DFT results

rev-vdW-DF2 predicts that a bilayer of MoSSe (S-Mo-Se from the bottom) in AbA CbC stacking (sites labeled bottom to top, uppercase for anions and lowercase for cations) (remark: not checked against measurements; sensitive to the choice of valence shells) has a stacking energy relative to AbA BaB of 19.61 meV per unit cell and a d_int (distance between the layers' facing atomic planes) of 3.165 Å.